Calculated properties

SnS-type Janus monolayer PbSnTe$_2$ having Sn–Te atoms on the top face and Pb–Te atoms on the bottom face, coherent polarization switching at fixed lattice, s = path length over all atoms by r²SCAN+rVV10 (remark: not checked against measurements) -> relative energy at path length s = 0.36 Å (initial state taken as zero) 1.7 meV per 4-atom cell, relative energy at path length s = 0.41 Å (initial state taken as zero) 0.6 meV per 4-atom cell, relative energy at path length s = 0.46 Å (initial state taken as zero) 0.0 meV per 4-atom cell